DFT results

Crystal & Space group & Method & Remark & Result \\
\hline
monoclinic TbHP$_4$O$_{12}$ & P2$_1$/c & HSE06 & 4f levels left out & theoretical minimum direct band gap 7.73 eV \\
tetragonal PbScRb & P4/nmm & HSE06 & - & theoretical minimum direct band gap 1.14 eV; theoretical E$_g$ (with SOC) 0.98 eV; theoretical direct band gap with SOC 0.98 eV \\
orthorhombic BaReH$_9$ (barium nonahydridorhenate) & Cmcm & HSE06 & - & theoretical minimum direct band gap 5.10 eV; theoretical E$_g$ (with SOC) 4.85 eV; theoretical direct band gap with SOC 4.85 eV \\
orthorhombic PdLa$_2$Se$_3$ & Pnma & HSE06 & - & theoretical minimum direct band gap 0.77 eV; theoretical E$_g$ (with SOC) 0.76 eV \\